| Crystal | Symmetry | System | Theory | Result |
|---|---|---|---|---|
| AuCu2F6 | #15 | gold-197 Mössbauer spectra | r2SCAN | quadrupole splitting (Au) 0.25 mm/s; field gradient Vzz (Au) 2.21 ×10²¹ V/m²; field gradient's asymmetry (Au) 0.68 |
| La7IrI12 | R-3 | 193Ir Mössbauer spectrum | r²SCAN+rVV10 | quadrupole splitting (Ir) 7.23 mm/s; field gradient Vzz (Ir) 46.4 ×10²¹ V/m²; field gradient's asymmetry (Ir) 0.25 |
| AuNiSr2N | #123 | gold-197 Mössbauer spectra | r2SCAN | quadrupole splitting (Au) -1.09 mm/s; field gradient Vzz (Au) -10.3 ×10²¹ V/m²; field gradient's asymmetry (Au) 0.00 |
| In9Ir4Mg11 | #65 | iridium-193 Mössbauer spectra | r2SCAN | quadrupole splitting (Ir) -0.53 mm/s; field gradient Vzz (Ir) -3.44 ×10²¹ V/m²; field gradient's asymmetry (Ir) 0.15 |
| SrAg4Au2 | Cmmm | 197Au Mössbauer spectrum | r2SCAN | quadrupole splitting (Au) -3.40 mm/s; field gradient Vzz (Au) -32.1 ×10²¹ V/m²; field gradient's asymmetry (Au) 0.00 |
| Ga3Zn4AuSr2 | #115 | gold-197 Mössbauer spectra | r2SCAN | quadrupole splitting (Au) 1.31 mm/s; field gradient Vzz (Au) 12.3 ×10²¹ V/m²; field gradient's asymmetry (Au) 0.00 |
| Ir3SrSi2 | #191 | iridium-193 Mössbauer spectra | r2SCAN | quadrupole splitting (Ir) 1.79 mm/s; field gradient Vzz (Ir) 11.6 ×10²¹ V/m²; field gradient's asymmetry (Ir) 0.15 |
| Ga3IrEu2 | #194 | iridium-193 Mössbauer spectra | r2SCAN | quadrupole splitting (Ir) -0.76 mm/s; field gradient Vzz (Ir) -4.85 ×10²¹ V/m²; field gradient's asymmetry (Ir) 0.34 |
| Mg4IrAg | C2/m | 193Ir Mössbauer spectrum | r2SCAN | quadrupole splitting (Ir) 1.83 mm/s; field gradient Vzz (Ir) 11.0 ×10²¹ V/m²; field gradient's asymmetry (Ir) 0.69 |
| IrBi7Br12 | #166 | iridium-193 Mössbauer spectra | r²SCAN+rVV10 | quadrupole splitting (Ir) -0.11 mm/s; field gradient Vzz (Ir) -0.70 ×10²¹ V/m²; field gradient's asymmetry (Ir) 0.00 |
| Y3Pd2AuIn3 | P-62m | 197Au Mössbauer spectrum | r2SCAN | quadrupole splitting (Au) 1.55 mm/s; field gradient Vzz (Au) 14.6 ×10²¹ V/m²; field gradient's asymmetry (Au) 0.00 |
| AuRbSe2S | #15 | gold-197 Mössbauer spectra | r²SCAN+rVV10 | quadrupole splitting (Au) -5.20 mm/s; field gradient Vzz (Au) -49.0 ×10²¹ V/m²; field gradient's asymmetry (Au) 0.04 |